[LDA] Zn6TeS5 [P31m]: formation energy from the elements = -0.74 eV/atom
[r2SCAN] ZrSnS2Se2 [Cm], biaxial ε_∥ = +1.5%, (010) plane: cell volume per atom = 26.2 Å3/atom
[r2SCAN] Sn3Si4C5 [P3m1]: average DOS within approximately ±0.4 eV of the Fermi level = 0.172 states/eV per atom
[PBEsol] MnPtGe [P63/mmc]: lowest q = 0 optical phonon frequency ν_opt (minus sign if imaginary) = 57.80 cm-1